Calculated properties

crystal; theory; atomic volume [Å³/atom]
tetragonal CuMnAs; GGA-PBE; 14.5